Simulation summary

[harmonic transition-state theory on r2SCAN+rVV10//rev-vdW-DF2] the reaction CH3CH2I* → C2H5* + I* on Ru(0001) precovered with 9.8 CO per nm², 1.02 nm² cell (remark: the same calculation in rev-vdW-DF2 missed its lab check on clean surfaces' barriers; any barrier to entering the layer is left out): common logarithm of the reaction probability per surface collision from the gas phase at 300 °C, layer blocking not included = 0.0